| Compound | Space group | Method | V/N [Å³ per atom] |
|---|---|---|---|
| ScZrBi | P4/nmm | PBEsol | 23.6 |
| Co4 Ge1 Ru4 Si3 | Pm | r2SCAN | 12.1 |
| Mo3 Ta1 Ti2 | P4mm | r2SCAN | 16.2 |
| Mo9 Nb1 Ta2 | Immm | PBEsol | 15.8 |